Computed values

We ran r2SCAN on boron at the Σ5 (001) twist grain boundary in face-centered cubic copper (areal solute density 1/0.64 nm⁻²) (remark: only its sign was checked against measurements) and found that its free-surface minus interface segregation energy per solute atom (Rice-Wang, negative = embrittling), with the most stable site on either fracture surface is 0.65 eV and its change in ideal work of separation per area, solute in its most stable free-surface site on either side is 0.16 J m⁻².
We ran r²SCAN-D4//ωB97X-D3(BJ) on the gas-phase ligand exchange Ni(CH2CHCH2)Cp + SiH2I2 → NiCpI + SiH2ICH2CHCH2 (remark: not checked against measurements; part of the path wasn't followed, so the barrier may be higher) and found that its TS enthalpy at 298 K relative to separated reactants (singlet pathway, step 1 of 2) is 84.2 kJ mol⁻¹.
We ran PBEsol (partly with r²SCAN force constants) + T-matrix and Boltzmann transport on Sr replacing In in cubic indium phosphide (space group F-43m, cubic) (charge state -1, free-carrier scattering neglected, defect concentration 1 × 10²⁰ cm⁻³) (remark: the same calculation in r2SCAN missed its lab check on dopants that give free carriers; the defect's scattering is probably a little low) and found that its suppression of the phonon thermal conductivity at 300 K is 67 % and its added lattice thermal resistivity Δ(1/κL) at 300 K is 39 m K/kW.
We ran HSE06 at r²SCAN's lattice on a N–F defect pair (N(O)–F(O)) in cubic scandium oxide (space group Ia-3, cubic) (charge -1, C1 symmetry, local vibrational mode: the only one, mainly a stretch of Sc-N) (remark: its lab check passed, but had no case like this; may lie within the host's longitudinal optical band) and found that its harmonic wavenumber is 741 1/cm.
When an O vacancy near the interface of amorphous HfO2 on amorphous InGaZnO4 (0.8 Å into the amorphous InGaZnO4 from interface 1) is calculated with TASK (remark: one site in one model; one charge is only metastable; a nearby site is lower; a lower state of another sort isn't counted; includes a wider rearrangement of the stack; a lower structure may be missing; the same calculation in HSE06 missed its lab check), the +2/+1 CTL referenced to the VBM of amorphous InGaZnO4 is 3.77 eV.
When the reaction SiCl2CH3* → CH3* + SiCl2* on W(110) is calculated with rev-vdW-DF2 (remark: not checked against measurements), the reaction energy with each species adsorbed separately is -0.08 eV.
When an O atom (bonded to 3 In; 3.35 Å from the defect) at interstitial H (charge +1; as a hydroxyl; nearest metals Zn at 2.3 Å, In at 2.6 Å, In at 2.7 Å, In at 2.8 Å and In at 3.0 Å) in amorphous indium zinc oxide with an atomic In:Zn ratio of 2:1 is calculated with r2SCAN (remark: such values missed their lab check; a learned potential made the glass), the electric quadrupole coupling constant C_Q of the O-17 nucleus is 3.32 MHz and the quadrupolar asymmetry parameter ηQ is 0.38.
We ran HSE06 on a Cu interstitial in orthorhombic antimony trisulfide (chemical potentials referenced to the elemental phases) (remark: a lower state may be missing; not checked against measurements) and found that its formation energy with the Fermi level at midgap is 0.00 eV, its favoured charge state with the Fermi energy at the middle of the band gap is 1 e, its formation energy at the VBM for charge state +3 is -1.00 eV, its formation energy at the VBM for charge state +1 is -0.92 eV, its formation energy at the VBM for charge state -1 is 1.92 eV and its formation energy at the VBM for charge state -3 is 5.14 eV.
When Ga on Si's site next to vanadium (V, which isn't a vacancy) on Si's site in 4H-SiC (space group P63mc) (on the hexagonal site of Si and the quasi-cubic site of Si, net spin 1 μB at charge -1 and 2 μB at charge -2) is calculated with HISS (remark: the pair isn't bound at some charges; such values missed their lab check), the luminescence band width at 0 K for capture of an electron by the defect with charge -1 is 0.46 eV and the photoluminescence linewidth at 0 K for recombination of a valence-band hole with the defect in charge state -2 is 0.46 eV.
We ran r2SCAN on Fe replacing Al in rhombohedral lanthanum aluminate (spin state with total moment 5 μB for defect charge 0 and 4 μB for defect charge -1) (remark: this method missed its lab check) and found that its (-1/0) defect level above the top of the valence band is 3.16 eV and its (-1/0) defect level below the bottom of the conduction band is 1.23 eV.
We ran r2SCAN on a near-interface V_O–F complex for Hf0.5Zr0.5O2/SiO2 on Si(001) (0.1 Å into the amorphous SiO2 from interface 2, the first interface of SiO2 with Hf0.5Zr0.5O2) (remark: one site in one model; shallow levels aren't counted) and found that its q for all EF within the Si band gap is 1 e.
When B on Al's site in wurtzite AlN (space group P63mc) is calculated with r²SCAN with HSE06 band edges + a polaron self-interaction correction, the E_ZPL (electron capture, initial charge +1) is 4.74 eV, the Franck–Condon shift for electron capture at charge +1 is 1.35 eV, the mean phonon energy Eph for capture of an electron by the +1 charge state is 59 meV, the Huang–Rhys factor S (lower bound, electron capture, q = +1) is 22.7, the classical CC-diagram barrier to nonradiative electron trapping by a defect of charge +1 is 2.14 eV and the luminescence band width at 300 K for capture of an electron by the defect with charge +1 is 0.74 eV.
We ran PBEsol on HSE06 geometries on a Li–Li defect pair (Li(i)–Li(Ga)) in wurtzite gallium nitride (space group P6_3mc, hexagonal) (charge +1, spin 1, about Cs symmetry, nucleus: Ga with 4 N at 1.91 to 2.00 Å and 1 Li at 2.48 Å, 2.0 Å from the atom with the most spin) (remark: the isotropic part lacks core polarization) and found that its gallium-69 contact hyperfine constant is -30.2 MHz and its axial hyperfine coupling constant b of ⁶⁹Ga (with A∥ = a + 2b) is 1.27 MHz.
When the band of the rock of NH2 bonded to Hf (one mode per cell) at the reacting site before the step N-HfCl(NH2)2* + NH3 → N-Hf(NH2)3* + HCl (earlier: HfCl4 binds at N-H and loses Cl as HCl, then NH3 replaces the grafted group's Cl with NH2, releasing HCl (twice)) on β-Si3N4(0001) with 6.0 NH2 and 6.0 NH per nm² (1.5 nm² cell) is calculated with rev-vdW-DF2 (remark: such values missed their lab check in r2SCAN+rVV10; less sure, as it couples to atoms that were held), the harmonic wavenumber is 626 1/cm.
When In on Ga's site next to a vacancy of Ga in β-Ga2O3 (space group C2/m) (charge -3, on the Ga site with 4 O at 1.84 to 1.87 Å, the Ga site with 4 O at 1.84 to 1.87 Å, the Ga site with 4 O at 1.84 to 1.87 Å and the Ga site with 6 O at 1.94 to 2.08 Å, atom: In with 6 O at 2.08 to 2.24 Å, part of the defect) is calculated with r²SCAN ΔSCF (remark: such values missed their lab check, which had only other elements), the In 3d binding energy minus that of indium substituting for gallium in charge state 0 is -0.65 eV, the initial-state component of the In 3d XPS chemical shift, referenced to indium substituting for gallium in the 0 charge state is -0.65 eV and the final-state component of the In 3d CLS (vs. In_Ga with q = 0) is 0.00 eV.
When an O atom (bonded to 3 In; 2.98 Å from the defect) at an O vacancy (charge +2; the missing O was bonded to 3 In; nearest metals In at 2.1 Å, In at 2.2 Å, In at 2.5 Å, In at 3.4 Å and In at 3.8 Å) in amorphous In2O3 is calculated with r2SCAN (remark: not checked against measurements; a learned potential made the glass; without the cell's charged background, about 0.2 eV higher per unit of positive charge; with the core hole its sign may differ), the O 1s BE shift (initial state only) vs. mean O BE of the defect-free film is 0.00 eV and the ΔEB(O 1s, initial state) with respect to the same site in the defect-free cell is 0.38 eV.